First-principles data

According to HSE06 ΔSCF on r2SCAN+rVV10 geometries, an O atom (in C3H7Cl2HfO; bonded to C and Hf) of the adsorbed product of the step O-HfCl3* + iPrOH → O-HfCl2(OiPr)* + HCl (earlier: HfCl4 binds at O-H and loses Cl as HCl) on α-cristobalite SiO2(101) with 4.9 single silanols per nm² (coverage 0.61 per nm²) (remark: its lab check passed, but had no case like this; the product may have lower forms) has an O 1s BE (vs. E_vac of the adsorbate-free surface, one-point calibration to experiment) of 536.95 eV and an O 1s chemical shift referenced to the substrate's own O 1s line of -1.00 eV.